DFT results

| Compound | Space group | Theory | Result |
|---|---|---|---|
| hexagonal niobium iron boride (Nb$_7$Fe$_3$B$_8$) | P6/mmm | DFT-r2SCAN | ħω_p 2.65 eV; root-mean-square Fermi velocity 3.41 ×10⁵ m/s; λ × ρ$_0$ 25.2 ×10⁻¹⁶ Ω m²; plasma frequency along the direction where it is lowest 2.59 eV; max. plasma freq. 2.68 eV; ρ$_{0λ}$ along the best axis 24.8 ×10⁻¹⁶ Ω m² |
| monoclinic Y$_4$Ag$_2$In$_5$ intermetallic | P2/m | DFT-r2SCAN | bulk elastic modulus 64 GPa |
| carlinite (Tl$_2$S) | - | r²SCAN+rVV10 | mean Tl Bader volume 29.6 Å³; mean S Bader volume 27.3 Å³ |
| tetragonal Fe$_2$La$_3$B$_2$N$_3$ | I4/mmm | DFT-r2SCAN | formation energy from the elements -1.01 eV atom⁻¹ |
| Fe2TiGa | P4/mmm | DFT-r2SCAN | mean Fe Bader volume 13.9 Å³; mean Ti Bader volume 9.8 Å³; mean Ga Bader volume 14.6 Å³ |
| tetragonal RuIn$_3$ intermetallic | P4$_2$/mnm | DFT-r2SCAN | atomic volume 22.5 Å3/atom |
| hexagonal La$_7$Ag$_3$ intermetallic | P6$_3$mc | DFT-r2SCAN | formation energy from the elements -0.16 eV atom⁻¹ |
| hexagonal yttrium iron boride (YFe$_4$B) | P6/mmm | DFT-r2SCAN | formation energy from the elements -0.16 eV atom⁻¹ |
| tetragonal Ta$_3$VMn$_4$ intermetallic | P4/mmm | DFT-r2SCAN | spontaneous magnetization 0.16 T; degree of spin polarisation at the Fermi energy 26 % |
| rhombohedral iron gallium germanide (Fe$_4$GaGe$_3$) | R3 | DFT-r2SCAN | formation energy from the elements 0.07 eV atom⁻¹ |
| monoclinic barium strontium vanadium fluoride (BaSr$_2$VF$_8$) | P2/m | r²SCAN+U | calculated band-gap energy 2.52 eV |
| monoclinic Ca$_3$Pt$_2$Zn$_4$ intermetallic | C2/m | DFT-r2SCAN | spectral extent of optical hyperbolicity 0.00 eV; avg. Im ε$_{inter}$ for λ from 800 to 2500 nm 35 |
| tetragonal Sc$_3$Ag$_2$ intermetallic | I4/mmm | DFT-r2SCAN | V$_{zz}$(Ag) -2.46 ×10²¹ V/m²; EFG asymmetry parameter η at the Ag site 0.00 |
| triclinic gadolinium hafnium oxide (Gd$_4$Hf$_3$O$_{12}$) | P-1 | r²SCAN shifted to the HSE06 gap | principal index of refraction at λ = 589 nm with vibration direction 42° from c 2.01; refractive index at 589 nm in a direction 36° from the a axis 2.03; refractive index for 589 nm light polarised at an angle of 31° to the b-axis 2.05 |
| hexagonal Mn$_3$Ge | - | DFT-r2SCAN | per-atom electron population of the occupied Mn(3d) states 5.7; centroid of the occupied Mn 3d PDOS (E$_F$ = 0) -2.99 eV; per-atom electron population of the occupied Ge(4s) states 1.5; centroid of the occupied Ge 4s PDOS (E$_F$ = 0) -9.70 eV; per-atom electron population of the occupied Ge(4p) states 3.5; centroid of the occupied Ge 4p PDOS (E$_F$ = 0) -4.14 eV |
| YTh4S5 | I4/m | DFT-r2SCAN | minimum yttrium–sulfur bond distance d$_{min}$ 2.76 Å; minimum thorium–sulfur bond distance d$_{min}$ 2.85 Å |
| orthorhombic thorium ruthenium phosphide (ThRu$_2$P$_2$) | Pnma | DFT-r2SCAN | formation energy from the elements -1.14 eV atom⁻¹ |
| monoclinic sodium bismuth chromium selenide (Na$_2$BiCrSe$_4$) | P2/m | DFT-r2SCAN | atomic volume 24.1 Å3/atom |
| tetragonal TcCs$_2$OF$_5$ | I4mm | DFT-r2SCAN | ab-plane hole mass 11 m_0 |
| monoclinic SrSiS$_3$ | P2$_1$/c | DFT-r2SCAN | r2SCAN-calculated gap in the absence of spin-orbit effects 3.49 eV |
| orthorhombic scandium silicide (Sc$_3$Si) | Pnma | DFT-r2SCAN | atomic volume 21.9 Å3/atom |
| hexagonal yttrium copper gallium silicide (Y$_3$CuGa$_3$Si$_2$) | P-62m | DFT-r2SCAN | Re(ε) at 633 nm 1.8; ε″(633 nm) 23 |
| rhombohedral europium niobium vanadium oxide (EuNb$_2$V$_2$O$_{11}$) | R-3m | DFT-r2SCAN | (ρλ)_max (worst transport axis) 280 ×10⁻¹⁶ Ω m²; transport spin polarization P$_t$ 46 % |
| tetragonal RuRh$_2$Pt$_9$ intermetallic | P4/mmm | DFT-r2SCAN | formation energy from the elements 0.00 eV atom⁻¹ |
| rhombohedral TiHg$_3$O$_2$F$_6$ | R-3m | r²SCAN+rVV10 | mean Hg Bader volume 19.3 Å³; mean Ti Bader volume 6.4 Å³; mean O Bader volume 13.6 Å³; mean F Bader volume 13.1 Å³ |
| monoclinic calcium aluminum fluoride (Ca$_2$AlF$_8$) | C2/m | DFT-r2SCAN | formation energy from the elements -3.67 eV atom⁻¹ |
| orthorhombic In$_2$Te$_3$O$_9$ | Pnma | DFT-r2SCAN | mean In Bader volume 11.9 Å³; mean Te Bader volume 17.2 Å³; mean O Bader volume 14.3 Å³ |
| triclinic Ni$_8$Rh$_6$Zn intermetallic | P-1 | DFT-r2SCAN | DOS at the Fermi level 0.97 per eV per atom |
| orthorhombic LuZn$_2$ intermetallic | Imma | DFT-r2SCAN | per-atom electron population of the occupied Lu(5d) states 2.8; centroid of the occupied Lu 5d PDOS (E$_F$ = 0) -2.21 eV; per-atom electron population of the occupied Lu(4f) states 14; centroid of the occupied Lu 4f PDOS (E$_F$ = 0) -5.11 eV; per-atom electron population of the occupied Zn(3d) states 9.9; centroid of the occupied Zn 3d PDOS (E$_F$ = 0) -7.36 eV |
| Nb8Ir | I4/mmm | DFT-r2SCAN | Re(ε) at 633 nm -12; ε″(633 nm) 30 |
| monoclinic sodium gallium phosphide (NaGaP) | C2/m | r²SCAN shifted to the HSE06 gap | refractive index at 589 nm nearly normal to the ab plane 3.12; refractive index at 589 nm for light polarized along b 3.47; refractive index at 589 nm in a direction 4° from the a axis 3.72 |
| Sc3CuC2 | P63/mmc | DFT-r2SCAN | average Sc Bader charge 1.68 e; average Cu Bader charge -0.77 e; average C Bader charge -2.13 e |